DFT results

1. IrRuO3 [Pm]: r²SCAN formation energy -0.93 eV per atom
2. RuGa2O6 [Pmc21]: r²SCAN formation energy -1.49 eV per atom